Crystal; Symmetry; Theory; Mean atomic volume [A^3/atom]
Rh4PtGa5; P4/mmm; GGA-PBEsol; 13.7
Mo2Ge3; C2/m; GGA-PBEsol; 16.6